Calculations on Ti4CoNi3 in P-1 (P-1 order with 50% unlike pairs) with r²SCAN yield a volume per atom of 13 Å3/atom.
Calculations on Pt<sub>3</sub>Fe<sub>3</sub>Cu<sub>2</sub> in Cmmm, No. 65 with HSE06 yield a volume per atom of 14 Å3/atom.
With rev-vdW-DF2, we obtain for ordered Sc<sub>2</sub>Se<sub>0.25</sub>S<sub>1.25</sub>Te<sub>1.5</sub> in Pm, No. 6 a volume per atom of 24 Å3/atom.
With PET-OMat-S (machine-learned potential), we obtain for SrMg<sub>2</sub>Ag<sub>4</sub> in I4/mmm, No. 139 (uniaxial strain ∥ [110]: +3%) a volume per atom of 22 Å3/atom.